Computed values

Task: estimate the HSE06 hybrid DFT result for a Cd-for-Hf substitution in Hf<sub>2</sub>S in P6<sub>3</sub>/mmc (1-in-16 replacement).
Answer: substitutional energy 1.4 eV

Q: What does r²SCAN+D3(BJ)-ATM give for a Bi-for-Te substitution in Sn<sub>3</sub>S<sub>3</sub>Se<sub>2</sub>Te in P1 (1-in-4 replacement) (remark: doubtful: it includes the strain energy of another functional's geometry)?
A: The substitutional energy is 0.8 eV.

Q: What does vdW-DF-C09 give for a Cu-for-Ni substitution (next to 12 Al) in Ni<sub>3</sub>Al<sub>8</sub> in C2/m (1-in-9 replacement) (remark: doubtful: it includes the strain energy of another functional's geometry)?
A: The substitutional energy is 0.7 eV.

Q: What does DFT (PBEsol) give for a Pb-for-Bi substitution in Au<sub>2</sub>SnBi in P-6m2 (1-in-8 replacement)?
A: The substitutional energy is 0.0 eV.